Calculated properties

FeCo5Ni12 (Cmmm); DFT-r2SCAN; average DOS within approximately ±0.4 eV of the Fermi level 0.878 states/eV per atom; spin polarization around the Fermi energy -68.11 %; max. atomic spin moment ms 3.055 μ_B